Simulation summary

| Formula | Symmetry | System | Functional | Remark | ²⁹Si a_iso [MHz] | ²⁹Si dipolar hyperfine coupling T (A∥ = a_iso + 2T) [MHz] |
|---|---|---|---|---|---|---|
| c-silicon | - | interstitial nitrogen atom complexed with substitutional bismuth (N_{i}–Bi_{Si}), charge +1, spin 1/2, about Cs symmetry, nucleus: Si with 3 Si at 2.34 Å and 1 Bi at 2.71 Å, 6.0 Å from the atom with the most spin | r2SCAN on HSE06 geometries | sensitive to the k-mesh; the isotropic part lacks core polarization | -78.5 | -21.1 |
| 4H-SiC | P63mc | S on C's site next to vanadium (V, which isn't a vacancy) on Si's site, 4H polytype, charge +1, spin 1, on the quasi-cubic site of C and the quasi-cubic site of Si, about C3v symmetry, nucleus: Si with 4 C at 1.85 to 1.93 Å, 2.71 Å from the atom with the most spin, mean of 3 alike | PBEsol on HSE06 geometries | the isotropic part lacks core polarization | -20.9 | -0.83 |
| zinc-blende Si0.5Ge0.5 | - | antimony at the silicon position complexed with phosphorus at the germanium position (Sb_{Si}–P_{Ge}), an ordered alloy, charge +1, spin 1/2, about C3v symmetry, nucleus: Si with 4 Ge at 2.39 to 2.40 Å, 9.64 Å from the atom with the most spin, mean of 3 alike | r2SCAN on HSE06 geometries | rough, as it's sensitive to the k-mesh; the isotropic part lacks core polarization | -17.4 | -0.29 |